## monoclinic (P21/c) HfO2 with Y on 6.25% of the cation sites, Gd on 6.25% of the cation sites and compensating vacancies on 3.12% of the O sites, stress-free, one quasi-random Hf28Y2Gd2O62 cell
HSE06 on r2SCAN+rVV10 geometries results
remark: not checked against measurements; 4f levels left out
calculated electronic band gap (counting any defect levels): 5.3 eV

## a bilayer of GaSe-type Ga2SSe (Se-Ga-Ga-S from the bottom) on HfS2 in AbC BccB stacking, sites lettered from the bottom, anions in capitals, strained to a common lattice
HSE06 on r2SCAN+rVV10 geometries results
remark: not checked against measurements
calculated electronic band gap: 1.5 eV

## wz-ZnO with a cation-site Be concentration of 25%, (0001) film under -3% biaxial strain, one quasirandom Zn36Be12O48 supercell, lowest of the unconstrained polarization-reversal paths found, 48 f.u. reversed
HSE06 on r2SCAN+rVV10 geometries results
calculated electronic band gap (at the transition state): 3.4 eV

## polar orthorhombic (Pca21) ZrO2 with Ga on 12.5% of the cation sites and compensating vacancies on 3.12% of the O sites, Zr28Ga4O62 SQS (one configuration), (111) film strained biaxially by +2%, collective polarization reversal, anions crossing the cation planes, Pbcm-mediated
HSE06 on r2SCAN+rVV10 geometries results
remark: the polar phase is strongly distorted; includes an atom's hop to another site
calculated electronic band gap (at the transition state): 5.2 eV